DFT-r2SCAN predicts that iron substituting for cobalt (site 1 of 2) in tetragonal Co3NiSi8 in P4/mmm (site fraction 1/12) has a unit cell dimension a of 3.762 Å, a c-axis lattice parameter of 10.67 Å, a mean dopant-site bond length (CN = 8) of 2.293 Å and a relative change in volume per atom of 0.102 %.
DFT-r2SCAN gives gallium substituting for cadmium in wurtzite-stannite Cu2CdGeS4 in Pmn2_1 (site fraction 1/4) a unit cell dimension a of 7.746 Å, a b-axis lattice constant of 6.509 Å, a c-axis lattice parameter of 6.248 Å, a mean dopant-site bond length (CN = 4) of 2.334 Å and a relative change in volume per atom of -0.516 %.